LC-ωPBE-D3(BJ)/SMD//B3LYP-D4 predicts that the aqueous-phase Ge–Ge cleavage reaction of GeH2(OH)-GeH3 (a cluster model for Ge) with F⁻ (3 further explicit waters, etchant at 1 mol/L, associative path) (remark: this method missed its lab check; the change with temperature is unreliable; ωB97M-V's barriers for Ge and SiGe are far above those from measured etch rates) has a log10 of the Eyring rate constant per bond (s⁻¹) at 80 °C and 1 M etchant of -9.6.

ωB97M-V/C-PCM//B3LYP-D4 predicts that the aqueous cleavage of the Si-Cl bond of Si(OSiH3)(OH)2-Cl (a cluster model of SiO2 with leftover Cl) by water (3 further explicit waters, in pure water, direct path with no adduct) (remark: this method missed its lab check; the change with temperature is unreliable) has a log₁₀(k_TST/s⁻¹) per bond (pure H₂O, 80 °C) of 5.5 and a log₁₀(k_TST/s⁻¹) per bond (pure H₂O, 160 °C) of 5.5.

ωB97M-V/C-PCM//B3LYP-D4 gives HF2⁻-mediated Ta–O bond breaking with NH4⁺ participation in the Ta2O5 model compound TaO(OH)2-OTaO(OH)2 in water (3 further explicit waters, etchant at 1 mol/L, its parts already together, a path on which the metal first binds the new group) (remark: this method missed its lab check; the change with temperature is unreliable; rough, as its top isn't a saddle; the metal has fewer neighbors than in many solids, so may react far more easily than its film; the metal may hold too few waters; ωB97M-V's barriers on metals are below measured ones; forms with a further bridge, which can be much lower, were left out) a log10 of the per-bond transition state theory rate in s⁻¹ at 80 °C with 1 M preformed etchant complex of 1.2.

DLPNO-CCSD(T)/CBS//B3LYP-D4 plus ωB97M-V/SMD solvation predicts that hydrolytic Si–N scission mediated by aqueous NH3 in a Si(OH)3-NH2 cluster representing silicon nitride (3 further explicit waters, etchant at 1 mol/L, associative path) (remark: this method missed its lab check; the change with temperature is unreliable; ωB97M-V's Si-N barriers are far below those from measured etch rates) has a log10 of the Eyring rate constant per bond (s⁻¹) at 80 °C and 1 M etchant of 4.0.

r²SCAN-D4/SMD//B3LYP-D4 predicts that the aqueous cleavage of the Si-C bond of Si(CH2SiH3)F2-CH2SiH3 (a cluster model of SiC or SiCO) by OH⁻ (3 further explicit waters, etchant at 1 mol/L, associative path) (remark: this method missed its lab check; the change with temperature is unreliable) has a log10 of the Eyring rate constant per bond (s⁻¹) at 80 °C and 1 M etchant of -3.9.

ωB97M-V/C-PCM//B3LYP-D4 predicts that the aqueous cleavage of the Al-N bond of Al(OH)2(H2O)-NHAl(OH)2(H2O) (a cluster model of AlN) by H3PO4 (3 further explicit waters, etchant at 1 mol/L, a path on which the metal first binds the new group) (remark: this method missed its lab check; the change with temperature is unreliable; the metal has fewer neighbors than in many solids, so may react far more easily than its film; the metal may hold too few waters; ωB97M-V's barriers on metals are below measured ones; forms with a further bridge, which can be much lower, were left out) has a log10 of the Eyring rate constant per bond (s⁻¹) at 80 °C and 1 M etchant of 5.5 and a log10 of the Eyring rate constant per bond (s⁻¹) at 160 °C and 1 M etchant of 7.1.

PBE0-D3(BJ)/SMD//B3LYP-D4 gives the aqueous oxidation of the Si-Si bond of Si(SiH3)F2-SiH3 (a cluster model of silicon) by peracetic acid (3 further explicit waters, etchant at 1 mol/L, multistep oxidation) (remark: this method missed its lab check; the change with temperature is unreliable) a log10 of the Eyring rate constant per bond (s⁻¹) at 80 °C and 1 M etchant of 4.5.

ωB97M-V/C-PCM//B3LYP-D4 gives the aqueous oxidation of the Si-Si bond of Si(OH)3-SiH2BH3⁻ (a cluster model of boron-doped silicon) by peracetic acid (3 further explicit waters, etchant at 1 mol/L, one-step oxidation) (remark: this method missed its lab check; the change with temperature is unreliable) a log10 of the Eyring rate constant per bond (s⁻¹) at 80 °C and 1 M etchant of -3.1.

PBE0-D3(BJ)/SMD//B3LYP-D4 gives oxidation by aqueous peracetic acid (PAA) of the Ge–Ge bond in germanium modeled as a GeH2(GeH3)–GeH3 cluster (3 further explicit waters, etchant at 1 mol/L, one-step oxidation) (remark: this method missed its lab check; the change with temperature is unreliable; B3LYP-D4 and ωB97M-V disagree, so the saddle may be misplaced; ωB97M-V's barriers for Ge and SiGe are far above those from measured etch rates) a log10 of the Eyring rate constant per bond (s⁻¹) at 80 °C and 1 M etchant of -8.4.

LC-ωPBE-D3(BJ)/SMD//B3LYP-D4 gives the aqueous cleavage of the Ge-Ge bond of Ge(GeH3)(OH)2-GeH3 (a cluster model of germanium) by acid hydrolysis with H3O⁺ (3 further explicit waters, etchant at 1 mol/L, direct path with no adduct) (remark: this method missed its lab check; the change with temperature is unreliable; probably too high, as the hydronium must stay beside the bond; ωB97M-V's barriers for Ge and SiGe are far above those from measured etch rates) a log10 of the Eyring rate constant per bond (s⁻¹) at 80 °C and 1 M etchant of -17.5 and a log10 of the Eyring rate constant per bond (s⁻¹) at 160 °C and 1 M etchant of -13.9.

ωB97M-V/C-PCM//B3LYP-D4 gives the aqueous cleavage of the Si-N bond of SiF-NH at a corner of the cage Si4(NH)6, whose other corners bear H (a cluster model of silicon nitride) by water (3 further explicit waters, in pure water, associative path) (remark: this method missed its lab check; the change with temperature is unreliable; ωB97M-V's Si-N barriers are far below those from measured etch rates) a log₁₀(k_TST/s⁻¹) per bond (pure H₂O, 80 °C) of -1.8 and a log₁₀(k_TST/s⁻¹) per bond (pure H₂O, 160 °C) of -0.8.

ωB97M-V/C-PCM//B3LYP-D4 predicts that the wet-etch reaction in which liquid water breaks the Si-Si bond of silicon modeled as a Si(SiH3)(OH)F-SiH3 cluster (3 further explicit waters, in pure water, associative path) (remark: this method missed its lab check; the change with temperature is unreliable) has a log₁₀(k_TST/s⁻¹) per bond (pure H₂O, 80 °C) of -1.9 and a log₁₀(k_TST/s⁻¹) per bond (pure H₂O, 160 °C) of -0.7.

ωB97M-V/C-PCM//B3LYP-D4 gives Si(OH)2F-OSiH3 + NH4⁺/F⁻ (aqueous Si–O cleavage, SiO2 cluster model) (3 further explicit waters, etchant at 1 mol/L, its parts already together, associative path) (remark: this method missed its lab check; the change with temperature is unreliable) a log10 of the per-bond transition state theory rate in s⁻¹ at 80 °C with 1 M preformed etchant complex of 2.7.

LC-ωPBE-D3(BJ)/SMD//B3LYP-D4 predicts that the wet-etch reaction in which OH⁻(aq) splits the Si-Cl bond at a residual Cl site of SiO2 represented by the cluster Si(OSiH3)(OH)2-Cl (3 further explicit waters, etchant at 1 mol/L, direct path with no adduct) (remark: this method missed its lab check; the change with temperature is unreliable) has a log10 of the Eyring rate constant per bond (s⁻¹) at 80 °C and 1 M etchant of 5.3.

r²SCAN-D4/SMD//B3LYP-D4 predicts that the aqueous cleavage of the Hf-N bond of Hf(OH)3-NH2 (a cluster model of the oxidised surface of a nitride of Hf) by F⁻ (3 further explicit waters, etchant at 1 mol/L, a path on which the metal first binds the new group) (remark: this method missed its lab check; the change with temperature is unreliable; the metal has fewer neighbors than in many solids, so may react far more easily than its film; the metal may hold too few waters; ωB97M-V's barriers on metals are below measured ones) has a log10 of the Eyring rate constant per bond (s⁻¹) at 80 °C and 1 M etchant of 6.7.

ωB97M-V/C-PCM//B3LYP-D4 predicts that the reaction of the silicon oxynitride model cluster Si(OSiH3)2(NH2)-OSiH3 with H3PO4 in water to break the Si–O bond (3 further explicit waters, etchant at 1 mol/L, associative path) (remark: this method missed its lab check; the change with temperature is unreliable; probably overstates the barrier, as another protonated group would leave first) has a log10 of the Eyring rate constant per bond (s⁻¹) at 80 °C and 1 M etchant of 2.9 and a log10 of the Eyring rate constant per bond (s⁻¹) at 160 °C and 1 M etchant of 2.7.